monoclinic PdNb₂Te₆ in #12, sheet, 1 ML; rVV10; cleaving energy: 0.47 J/m^2
MnCo2Ga8 in Cmmm, (110) surface, 6.4 Å film; HSE06 hybrid DFT (remark: doubtful: it includes the strain energy of another functional's geometry); surface formation energy: 1.11 J/m^2
monoclinic Ag₄Hg₂Sn₂SeS₃Te₄ in #8; r2SCAN meta-GGA (remark: doubtful: it includes the strain energy of another functional's geometry); E_f: -0.21 eV/atom
cubic Ni₄CuIn in #216, Zn_Ni, substituted fraction x = 1/16; vdW-DF (remark: not the ground state; doubtful); N(E) within ~0.4 eV of EF: 0.973 states/eV per atom
orthorhombic Ca₂La₂Ag₈Si₇Ge in #74, long dopant–dopant distance; DFT (PBEsol); N(E) within ~0.4 eV of EF: 0.278 states/eV per atom; pair interaction energy (negative = attractive): -0.001 eV
A15 Nb₃Te, Cd_Nb, substituted fraction x = 1/24; DFT (PBEsol); substitution energy E_sub: 2.49 eV
MgScPd5Pt in I212121; HSE06 hybrid DFT; computed bandgap energy: 0.00 eV
InGa6P5As2 in R3m, neutral P vacancy (site 1 of 5), 42-atom cell; DFT-LDA (remark: doubtful); total magnetic moment per cell: 0.000 Bohr magnetons; maximum atom-resolved spin moment: 0.000 Bohr magnetons